[r2SCAN ΔSCF on r2SCAN+rVV10 geometries] surface-hydroxylated m-HfO₂(1̄11) (2.3 OH_t and 2.3 OH_br per nm²), surface Hf atom (bonded to 6 O, and to F of the adsorbate; 1.8 Å below the adsorbate-free surface's top heavy atom; one of 2 alike) beside intact adsorbed TiF4, adsorbed at a surface density of 0.76 × 10¹⁴ per cm² (remark: its lab check passed, but had no case like this; less sure for a transition metal in a compound): XPS chemical shift of Hf 4f7/2 from the substrate component = 0.20 eV, Hf 4f7/2 initial-state shift vs. the substrate line = 0.08 eV, relaxation contribution to the Hf 4f7/2 chemical shift with respect to the substrate peak = 0.12 eV